Calculated properties

PBEsol run on TaNi2Al5 (I4/mmm), at 6 GPa finished: bulk modulus B = 175 GPa
PBEsol run on ScIrCoSn (No. 216) finished: bulk modulus B = 176 GPa